Calculated properties

Crystal, Space group, System, Method, Result
(001) B1 AgBr surface, -, film thickness 11.7 Å, GGA-PBE, mean nearest-neighbor separation 2.861 Å; film thickness measured between the outermost atomic centers 8.940 Å; shortest interatomic distance 2.828 Å
InAl2PAs2, Imm2, "(100) surface, 6.1 Å film", GGA-PBE, mean nearest-neighbor separation 2.463 Å; film thickness measured between the outermost atomic centers 4.774 Å; shortest interatomic distance 2.372 Å
(110) tetragonal GeS₂ surface, I4̄2d, film thickness 5.9 Å, GGA-PBEsol, mean nearest-neighbor separation 2.141 Å; film thickness measured between the outermost atomic centers 5.998 Å; shortest interatomic distance 2.037 Å
LaCuSbO, P4/nmm, "(100) surface, 6.1 Å film", GGA-PBE, mean nearest-neighbor separation 2.415 Å; film thickness measured between the outermost atomic centers 4.233 Å; shortest interatomic distance 2.278 Å
Mo3WS8, -, sheet, GGA-PBEsol, mean nearest-neighbor separation 2.392 Å; distance between the outermost atomic planes 3.123 Å; length of lattice vector a 6.284 Å; mean nearest-neighbour (NN) distance of molybdenum for a coordination number of 6 2.393 Å; mean nearest-neighbour (NN) distance of tungsten for a coordination number of 6 2.394 Å
monoclinic ordered Sn₀.₅Ge₀.₅Se, P2₁/m, "nanosheet, N = 2 layers", rev-vdW-DF2, mean nearest-neighbor separation 2.629 Å; distance between the outermost atomic planes 8.418 Å; mean layer spacing 5.760 Å
wurtzite GaAs, P63mc, "(11-20) surface, 8.0 Å film", GGA-PBEsol, mean nearest-neighbor separation 2.437 Å; film thickness measured between the outermost atomic centers 6.463 Å; shortest interatomic distance 2.419 Å
monoclinic Sn₂TaS₅Se, Cm, "nanosheet, thickness 1 layer", PBE+D3(BJ), mean nearest-neighbor separation 2.495 Å; distance between the outermost atomic planes 3.049 Å; length of lattice vector a 6.419 Å; b-axis length 11.05 Å
(101̄0) beta-Pt₂Si surface, -, film thickness 5.6 Å, r²SCAN, mean nearest-neighbor separation 2.368 Å; film thickness measured between the outermost atomic centers 4.030 Å; shortest interatomic distance 2.344 Å
monoclinic ZrHfS₃Te, Cm, "nanosheet, N = 2 layers", PBE+D3(BJ), mean nearest-neighbor separation 2.589 Å; distance between the outermost atomic planes 9.532 Å; mean layer spacing 6.169 Å
α-quartz SiO2, P3121, "(10-10) surface, 7.2 Å film", GGA-PBE, mean nearest-neighbor separation 1.569 Å; film thickness measured between the outermost atomic centers 6.349 Å; shortest interatomic distance 1.539 Å
(100) tetragonal FeNi₃ surface, I4/mmm, film thickness 7.1 Å, GGA-PBE, mean nearest-neighbor separation 2.447 Å; film thickness measured between the outermost atomic centers 5.226 Å; shortest interatomic distance 2.438 Å